DFT results

At the transition-state theory on r2SCAN+rVV10 (no better than guessing on published processes) level, the initial uptake of tetrakis(dimethylamido)hafnium with no inhibitor on bare W(110) versus amorphous Si3N4 with 4.3 NH2 and 4.3 NH per nm² (precursor at 10 Pa) (remark: this method missed its lab check on sticking probabilities; first steps on ideal surfaces, not a film's selectivity; one patch of a glass that a learned potential made; the slab has a lower form; this approach missed its lab check on selectivity; uptake on W(110) may be too high) shows a base-10 logarithm of the uptake rate on W(110) relative to Si3N4 at 150 °C of 0.8, a base-10 logarithm of the uptake rate on W(110) relative to Si3N4 at 250 °C of 2.3 and a base-10 logarithm of the uptake rate on W(110) relative to Si3N4 at 350 °C of 3.5.